Computed values

Mg2NiAu4 (space group I4/mmm)
functional: PBEsol
density of states within about 0.4 eV of the Fermi level: 0.312 states/eV per atom

Mn5Si3-type Ti5Si3, vanadium dopant on a Si site, 1 in 12
functional: r2SCAN
lattice constant a: 7.457 Å
lattice constant c: 5.127 Å
mean distance from the doped site to its 11 nearest neighbours: 2.689 Å
change in volume per atom: 0.590 %

Nb7Mo (space group P4/mmm), neutral Nb vacancy (site 3 of 4), 32-atom cell
functional: vdW-DF-cx
density of states within about 0.4 eV of the Fermi level: 1.210 states/eV per atom

Bi4V2O11 (space group P-1), neutral vanadium-on-Bi antisite defect (site 2 of 2), 34-atom cell
functional: PBEsol
remark: doubtful: two programs disagree under PBEsol
largest spin moment on one atom: 1.308 μB

ZrTiVN3 (space group P3m1)
functional: r2SCAN
lattice constant a: 3.068 Å
lattice constant c: 7.420 Å

Co3Ni2 (space group R-3m), (10-11) slab, 4.2 Å film
functional: r2SCAN
density of states within about 0.2 eV of the Fermi level: 0.808 states/eV per atom
spin polarisation near the Fermi level: -64.63 %
largest spin moment on one atom: 2.031 μB

Sc4PdAg3 (space group P4/mmm), (110) slab, 9.4 Å film
functional: HSE03
remark: doubtful: the k-mesh, or the interpolation on it, may be too coarse
density of states within about 0.2 eV of the Fermi level: 0.695 states/eV per atom

Mg2AlGa3Ge2N8 (space group Cm)
functional: PBEsol
volume: 12 Å³ per atom